First-principles data

Sc3HfCu2 (space group P4mm) was studied in r2SCAN, where its resistivity times mean free path along worst axis equals 22.4 ×10⁻¹⁶ Ω m² and its spin polarisation of current equals 9 %.